orthorhombic ordered In$_{0.5}$Ga$_{0.25}$Al$_{0.25}$As (Pmm2), under biaxial strain of -1.6% in the (100) plane by DFT-PBE => calculated VBM–CBM gap 0.47 eV
tetragonal Ba$_2$O$_6$SnTi (P4/mmm), under biaxial strain of -2% in the (001) plane by DFT-PBE => volume 13.6 Å3/atom
HfZrO4 (Pc) by DFT-r2SCAN => distance from oxygen to the closest atom in its first coordination shell 2.030 Å, largest O–ligand distance in the first coordination shell 2.259 Å
InGaN2 (P3m1), +3% uniaxial strain along [11-20] by MACE-MPA-0 (machine-learned potential) => volume 14.1 Å3/atom
rhombohedral ordered Zr$_{0.5}$Ti$_{0.5}$O$_2$ (R$\bar{3}$m) by DFT-PBEsol => C33 328.7 GPa, C44 178.1 GPa, Poisson's ratio (Voigt–Reuss–Hill average) 0.329, polycrystalline P-wave velocity 8.358 km s⁻¹, polycrystalline transverse sound velocity 4.219 km s⁻¹, Debye temperature Θ$_D$ from the average sound velocity 654.8 K
rhombohedral CHfMoSi (R3m), lattice parameters set to TiMoCSi values by DFT (LDA) => density of states within about 0.2 eV of the Fermi energy 0.562 states/eV per atom, mean magnitude of the group velocity on the Fermi surface 3.806 10⁵ m/s
tetragonal CNa$_2$SeZn$_2$ (P4mm), -1.5% [110] uniaxial strain by DFT-PBEsol => average lateral strain 0.355 %
monoclinic AlO$_7$Si$_2$Y (C2/m), lattice parameters set to YScSi$_2$O$_7$ values by DFT-HSE06 => calculated VBM–CBM gap 5.65 eV
NaCoCl3 (Cmcm), +1.6% biaxial strain in the (001) plane, other dimensions held by DFT-PBEsol => net magnetization 0.60 μB/atom
monoclinic Au$_3$InSb (P2/m), +3% [001] uniaxial strain by DFT-PBEsol (remark: doubtful) => largest In–ligand distance in the first coordination shell 3.450 Å
rhombohedral ordered AlP$_{0.5}$Sb$_{0.5}$ (R3m), -2.4% biaxial strain parallel to (11$\bar{2}$0), zero out-of-plane strain by PET-OMAD-S (machine-learned potential) (remark: without LO-TO splitting) => ω$_{max}$(Γ) 438 cm^-1
orthorhombic CIrNi (Fdd2) by DFT-PBE => maximum local spin moment 0.000 Bohr magnetons